Calculated properties

We ran PBEsol on orthorhombic Pt4NiAl2Co3 (Amm2) (remark: doubtful: the cell and its end members may not have kept one structure) and found that its mixing energy relative to Pt4NiAl5 and Pt4NiCo5 in the Cmmm structure is -49.47 meV atom⁻¹.